DFT results

Compound	Space group	Method	Mass per unit volume [g/cc]	Mean nearest-neighbour distance [Å]	Lattice parameter along the a axis [Å]	c-axis length [Å]	⟨d⟩ from the Cu site to its 12 NNs [Å]
CoCu	P-6m2	PBEsol	9.241	2.467	2.467	4.177	2.497